Formula	Space group	Theory	Remark	Result
Co5Ni3Ag2	P3m1, no. 156	DFT-HSE06	doubtful: the cells may be in different spin or electronic states, so their differences needn't come from the stated change	DOS near E_F (about ±0.4 eV) 0.268 states/eV per atom; spin polarisation in the vicinity of the Fermi level -17.69 %; maximum spin magnetic moment on a single atom 2.294 μB
HfZn3Ga3	R-3m, no. 166	DFT-HSE06	-	ΔH_f -0.2 eV/atom